| Crystal | Symmetry | Case | Method | Remark | Result |
|---|---|---|---|---|---|
| the reaction Pt(CH3)2(Cp)* → Pt(CH3)(Cp)* + CH3* on Pt(111) | - | - | rev-vdW-DF2 | this method puts whole depositions too far uphill; an adsorbate's ring lies on the surface, and has nearly left its metal | reaction energy with each species adsorbed separately -0.25 eV |
| alpha-Al2O3 | No. 167 | Rh-for-Al substitution (Rh_Al), charge +2, spin 1, about C1 symmetry, nucleus: Rh with 6 O at 1.84 to 1.98 Å, part of the defect and with the most spin | r2SCAN on HSE06 geometries | - | Voronoi atomic spin population ρ 1.048 electrons |
| the aqueous equilibrium [Mn(C2H8N2)(H2O)4]²⁺ + C2H8N2 ⇌ [Mn(C2H8N2)2(H2O)2]²⁺ + 2 H2O | - | ligand, in any protonation state: ethylenediamine | ωB97M-V/SMD//B3LYP-D4 with no outer waters | this method missed its lab check; the method's mean absolute error on like measurements is 9.3 log units | log stability constant (log₁₀ K) at 25 °C 7.3; standard reaction Gibbs energy at 25 °C -41.5 kJ/mol |
| wurtzite Ga0.67Sc0.33N(0001) capacitor with short-circuited W(110) electrodes | - | 8 cation planes thick, ordered alloy with zigzag chains of the rarer cation, bcc W strained to fit the film, single domain, at the interface that the polarization points away from | r2SCAN+rVV10 | not checked against measurements; an interface reacted | areal density of N(film)–W(electrode) contacts 23.5 per nm²; closest N(film)···W(electrode) contact 1.95 angstrom; average contact length d_avg from nitrogen in the film to tungsten in the electrode 2.20 angstrom; areal density of Ga(film)–W(electrode) contacts 18.8 per nm²; closest Ga(film)···W(electrode) contact 2.65 angstrom; average contact length d_avg from gallium in the film to tungsten in the electrode 2.97 angstrom |
| amorphous In-Zn oxide (In:Zn = 1:5) | - | Zn atom (neighbours O at 1.94, 1.96 and 1.97 Å; H at 1.63 Å; nearest metal Zn at 2.73 Å; 1.63 Å from the defect) at interstitial H (charge -1; as H on metal; nearest metals Zn at 1.6 Å, Zn at 1.6 Å, Zn at 2.6 Å, Zn at 2.7 Å and Zn at 2.9 Å) | LAK on r2SCAN geometries | such values missed their lab check; a learned potential made the glass; the structure isn't a minimum in HSE06; usually not the lowest form at this charge; includes a lasting rearrangement of the glass | ⁶⁷Zn NQCC (C_Q) 20.5 MHz; electric field gradient asymmetry parameter 0.70 |
| otherwise adsorbate-free Al0.25Ga0.75N(10-10) surface | - | reaction NH3(g) + CH3* → NH2* + CH4(g) (exchange with a surface group; the molecule's H atom bonds to the surface group's C atom, and the rest of the molecule stays on the surface) at a surface Ga atom, a neighbouring N bears H, 1.29 nm² cell | HSE06-D3(BJ)//r2SCAN+rVV10 | not checked against measurements; a higher saddle may lie on the way; one random arrangement of the alloy; the barrier may be largely the molecule's release from another site; the saddle covers only a later part of the step; the saddle covers only part of the step | reverse activation energy from the adsorbed products 0.57 eV |
| diamond (Fd-3m) with As on 1.56% of the C sites (2.8×10²¹ cm⁻³) | - | periodic array of neutral dopants, at the undoped r2SCAN lattice, no spin-orbit coupling | HSE06 on r2SCAN geometries | not checked against measurements | shift of the valence band maximum on doping, referenced to the host atomic cores -0.001 eV; Bloch spectral weight of the VB edge 97 %; As-projected weight of the valence-band edge 2.4 %; host-core-aligned shift of the conduction band minimum (CBM) with doping -0.286 eV; fraction of spectral weight preserved at the conduction band edge 97 %; As contribution to the conduction band minimum 8.5 % |
| Si | - | C-In pair (C_i–In_Si), net spin 1 μB at charge 0 and 0 μB at charge -1 | HISS | such values missed their lab check | vertical emission energy for radiative capture of an electron by the defect in charge state 0 0.42 eV; vertical photoionisation energy for electron release from charge state -1 0.67 eV; vertical transition energy for radiative hole capture, initial charge state -1 0.75 eV; vertical optical transition energy for hole ionization at q = 0 1.01 eV |
| the product complex of the gas-phase abstraction CrO2Cl2 + SiCl3 → CrO2Cl + SiCl4 | - | doublet | ωB97X-D3(BJ) | - | Cr-Cl internuclear distance for the bond broken in going from reactants to products 2.38 angstrom; Cr-Cl MBO (bond broken on reaction) 0.46; r(Si–Cl) for the bond made in the reaction 2.10 angstrom; silicon-chlorine bond order from Mayer analysis for the bond that the reaction forms 0.96 |
| α-cristobalite SiO2(101) surface with 4.9 single silanol groups/nm² | - | reaction O-Zr(C5H5)(NMe2)2* + H2 → O-ZrH(C5H5)(NMe2)* + HNMe2 (co-reactant's ligand exchange; following O-H* + ZrCp(NMe2)3 → O-Zr(C5H5)(NMe2)2* + HNMe2; the grafted Zr is bonded to one O of the surface), 1.63 nm² cell | r2SCAN+rVV10 | - | ΔZPE‡ relative to the adsorbed pre-reaction complex 0.06 eV; ZPE contribution to the barrier height measured from the separated reactants 0.11 eV; ZPE correction to the pre-reaction adsorption energy 0.05 eV |
| product complex in the RuF4 + CH3F abstraction channel of the gas-phase RuF5 + CH3 reaction | - | quintet | r2SCAN-D4//ωB97X-D3(BJ) | not checked against measurements | ΔH_298 with respect to the isolated reactants -208.8 kJ/mol |
| WC | P-6m2 | Cl migration by the interstitial mechanism, at rest Cl takes a site of C and pushes that atom out, at the highest saddle for diffusion in three dimensions, Cl next to 4 C and 4 W | DFT-r2SCAN | - | energy ħω of the lower of the two Cl modes transverse to the diffusion path (frozen lattice) 60 meV; ħω of Cl (stiffer of two modes perpendicular to the path, fixed host) 78 meV |
| Ta at the [1-10] Σ19 (331) symmetric tilt GB in fcc Cu | - | 0.9 solute atoms per nm² | DFT-r2SCAN | this method missed its lab check | impurity segregation energy at its preferred segregation site, relative to its preferred site in bulk copper (negative if bound) -0.52 eV |
| breaking of the Si–Ge bond in the SiGe model compound Si(GeH3)(OH)2-GeH3 by HF combined with HCl under aqueous conditions | - | 3 further explicit waters, etchant at 1 mol/L, its parts already together, associative path | PBE0-D3(BJ)/SMD//B3LYP-D4 | this method missed its lab check; ωB97M-V's barriers for Ge and SiGe are far above those from measured etch rates | log10(k_Eyring/s⁻¹) per bond at 25 °C with 1 mol/L pre-associated etchant -0.9 |
| HfN | No. 225 | vacancy-mediated migration of Ge, on Hf's site, paired with a vacancy of Hf | RPBE on r2SCAN geometries | not checked against measurements | vacancy–solute binding energy, positive for attraction 0.06 eV |
| adsorbate-free monoclinic HfO2(-111) surface | - | ordered monolayer of the carboxylic acid C7HF5O2 (R-COOH → RCOO* + H*, R = pentafluorophenyl, H* on a surface anion), 3.44 molecules per nm², 3 per cell | r2SCAN+rVV10 on rev-vdW-DF2 geometries | not checked against measurements | reaction energy per molecule relative to the uncoated surface and gas-phase molecules (negative = favorable) -3.13 eV |
| β-Si3N4(0001) (NH2: 6.0 nm⁻², NH: 6.0 nm⁻²) | - | band of the rock of NH2 bonded to Si (mixed with the wag of NH2 bonded to Hf and Si; the higher in wavenumber of 2 such; 2 modes per cell) at the reacting site after the step N-H* + HfBr4 → N-HfBr3* + HBr, 1.5 nm² cell | DFT-PBEsol | not checked against measurements; the product may have lower forms | infrared intensity per cell for polarization perpendicular to the surface 6.2 km/mol |
| single Mo atom adsorbed on the Ir(111) surface at 1/4 ML C coverage | - | - | DFT-PBEsol | not checked against measurements; the added element's arrangement is assumed | Ed (hopping, easiest direction) 1.843 eV |
| hydroxylated m-ZrO2(001) with 7.5 bridging OH/nm² | - | band of the bend of OH bonded to two Zr (the 3rd highest in wavenumber of 4 such; 3 modes per cell) at the reacting site after the step O-H* + MoO2Cl2 → O-MoO2Cl* + HCl, 1.1 nm² cell | DFT-PBEsol | such values missed their lab check in r2SCAN+rVV10; the product may have lower forms | ω_harm (intensity-weighted mean) 754 cm^-1 |
| CuAl | No. 12 | rearranged defect that started as H on the Al site, begun on the 4i Al site whose nearest neighbor is Cu at 2.50 Å, cell with β = 125° | LAK + defect scattering theory | not checked against measurements; a host atom left its site as it relaxed | Δρ0,avg/c in the dilute limit 7.29 μΩ cm per at.% |
| a-GaZnO (Ga:Zn = 1:5) | - | O atom (bonded to 1 Ga and 2 Zn; 2.95 Å from the defect) at an O vacancy holding two H (charge +2; as one H on metal and a hydroxyl; the missing O was bonded to 4 Zn; nearest metals Zn at 1.9 Å, Zn at 2.0 Å, Zn at 2.4 Å, Zn at 2.7 Å and Zn at 3.5 Å) | LAK on r2SCAN geometries | such values missed their lab check; a learned potential made the glass | ¹⁷O quadrupole coupling C_Q (eQV_zz/h) 5.34 MHz |
| O-adsorbed InP(110) (θ = 4.1 O/nm², initially adsorbate-free surface) | - | 1.47 nm² cell | r2SCAN+rVV10 | a rebuilt layer, which a real surface needn't reach | initial-state mean Bader charge of the surface indium atoms that go on to bond 1 added O 0.90 e; mean net atomic charge (Bader) after modification, surface In with 1 added O neighbours 1.24 e; mean interatomic distance, prior to modification, along the In–P back bonds that stay intact, for surface In binding 1 added O 2.543 angstrom; mean d(In–P) of intact back bonds, post-modification, surface In with 1 added O 2.531 angstrom |
| clean Ag(111) | - | Mo atom (in ClMoO2; bonded to 2 O and Cl, and to Ag of the surface) of the adsorbed product of the step MoO2Cl2 → MoO2Cl* + Cl*, coverage 0.87 per nm² | RPBE ΔSCF on r2SCAN+rVV10 geometries | its lab check passed, but had no case like this; its calibration, in a metal, may not carry over; the product may have lower forms; less sure for a transition metal in a compound | BE(Mo 3d5/2) relative to the Fermi edge with single-line experimental calibration 229.52 eV |
| amorphous oxide with a metal composition of In:Ga:Zn = 1:1:4 | - | Zn atom (bonded to 4 O; 3.69 Å from the defect) at an O vacancy with one H 2.9 Å away (charge -1; as H on metal; the missing O was bonded to 4 Zn; the metals nearest to the vacant site are Zn at 1.1 Å, Zn at 1.6 Å, Zn at 2.2 Å, Zn at 3.2 Å and Zn at 3.3 Å) | DFT-r2SCAN | not checked against measurements; a learned potential made the glass; metals trap two of the electrons, and in HSE06 such forms are almost never as stable as charge +1; includes a lasting rearrangement of the glass; without the cell's charged background, about 0.2 eV higher per unit of positive charge; with the core hole its sign may differ | initial-state Zn 1s core-level binding energy shift relative to the Zn average in the defect-free film 0.05 eV; initial-state Zn 1s core-level shift (CLS) from the same atom's binding energy in the pristine structure -0.07 eV |